| compound | symmetry | method | remark | hole effective mass (harmonic mean over directions) [m_0] |
|---|---|---|---|---|
| hexagonal francium manganese chloride (FrMnCl3) | P63/mmc | MGGAC | not the ground state; doubtful | 2.351 |